First-principles data

Calculations on Na2VAlO4 (C2/m) (spins ferromagnetic) with DFT-PBE yield a volume of 10.2 Å³ per atom.
Calculations on Nb2Se3Te (P3m1) (+1% biaxial strain in the (0001) plane) with PBE+D3(BJ) yield a lattice constant a of 3.507 Å, a lattice constant c of 12.40 Å, a density of 6.919 g/cm³, a mean distance to the nearest neighbour of 2.632 Å, a shortest distance from Nb to its first shell of neighbours of 2.588 Å and a longest distance from Nb to its first shell of neighbours of 2.794 Å.
Calculations on PtCoO2 delafossite with MACE-MPA-0 (machine-learned potential) yield a volume of 10.9 Å³ per atom.
Calculations on TaVO4 (Pmn2_1) (on the lattice of TaNbO4) with DFT (r2SCAN) yield a net moment of 0.33 μB per atom.